First-principles data

Pt(MeCp)Me3 adsorbed on hydroxylated anatase TiO2(001), with 4.7 terminal OH per nm², adsorbed without dissociation, 0.78/nm²
functional: r2SCAN+rVV10
remark: the real surface's reconstruction is left out
shortest non-bonded adsorbate Pt to surface H distance: 2.56 Å
largest adsorption-induced change in Pt-C bond length: -0.024 Å

Pt(MeCp)Me3 adsorbed on β-Si3N4(0001) with 6.0 NH2 and 6.0 NH per nm², adsorbed without dissociation, 0.67/nm²
functional: r2SCAN+rVV10
shortest non-bonded adsorbate Pt to surface H distance: 3.03 Å
largest adsorption-induced change in Pt-C bond length: -0.020 Å

Pt(MeCp)Me3 adsorbed on Si(100)-(2×1), with one H on each dimer atom, adsorbed without dissociation, 0.85/nm²
functional: r2SCAN+rVV10
shortest non-bonded adsorbate Pt to surface H distance: 3.07 Å
largest adsorption-induced change in Pt-C bond length: 0.016 Å
maximum change in C–C bond length upon adsorption: 0.011 Å